DFT results

CuHg$_{4}$Se$_{5}$ [I-4m2, tetragonal] by r2SCAN+rVV10 => crystallographic density D$_{x}$ 7.79 g/cm^3, signed distance to the hull of all other phases (positive above) 43 meV atom⁻¹, atomisation energy per atom 2.25 eV/atom, density of states at the Fermi level 0.36 per eV per atom
Li$_{2}$TlBO$_{3}$ [Pmmn, orthorhombic] by r2SCAN meta-GGA => crystallographic density D$_{x}$ 5.97 g/cm^3, signed distance to the hull of all other phases (positive above) 97 meV atom⁻¹, atomisation energy per atom 4.85 eV/atom
Bi$_{2}$O$_{2}$BrCl$_{3}$ [P2$_{1}$/m, monoclinic] by r2SCAN+rVV10 => crystallographic density D$_{x}$ 6.07 g/cm^3, signed distance to the hull of all other phases (positive above) 31 meV atom⁻¹, atomisation energy per atom 3.16 eV/atom
YCdSi [P-6m2, hexagonal] by r2SCAN meta-GGA => crystallographic density D$_{x}$ 5.71 g/cm^3, signed distance to the hull of all other phases (positive above) 162 meV atom⁻¹, atomisation energy per atom 3.74 eV/atom, density of states at the Fermi level 0.40 per eV per atom